Computed values

clean Cu(110) + 1.4 H/nm², recoil ejection of CuH from the surface, outward normal recoil on the CuH moiety as a whole, bridging ligands shared with neighbours included, surface coordination 7 Cu-Cu/2 H-Cu, Cu 0.51 Å down from the highest atom, 0.72 nm² surface cell, 0 K, 4.787 eV, one trajectory / r²SCAN molecular dynamics / magnetic moment within the CuH's atomic spheres (at 13.99 fs) 0.00 μB / magnetic moment within the CuH's atomic spheres (at 29.39 fs) 0.00 μB / magnetic moment within the CuH's atomic spheres (at 44.79 fs) 0.00 μB / magnetic moment within the CuH's atomic spheres (at 64.16 fs) 0.00 μB / magnetic moment within the CuH's atomic spheres (at 88.36 fs) 0.00 μB / magnetic moment within the CuH's atomic spheres (at 115.86 fs) 0.00 μB